First-principles data

At the r²SCAN+U level, K2FeF6 (I4/mmm) (remark: the magnetic order is undecided) shows a largest atomic moment of 3.28 μB, a magnetisation of 0.34 T and a lead of parallel spins over the best other order of 0.5 meV per magnetic atom. According to r²SCAN+rVV10, NbTeSe (R3m) (remark: the magnetic order is undecided) has a largest atomic moment of 0.51 μB, a magnetisation of 0.13 T, a size of the spin polarisation at Fermi level of 66 % and a lead of parallel spins over the best other order of 1 meV per magnetic atom. At the r2SCAN level, ZrTi₂Ge (P4₂/n) shows a largest atomic moment of 0.79 μB, a magnetisation of 0.00 T, a size of the spin polarisation at Fermi level of 0.00 % and a lead of parallel spins over the best other order of -45 meV per magnetic atom. At the r2SCAN level, Gd₂OSeF₂ (P6₃/m) (remark: the magnetic order is undecided) shows a largest atomic moment of 6.87 μB, a magnetisation of 0.00 T and a lead of parallel spins over the best other order of -2 meV per magnetic atom.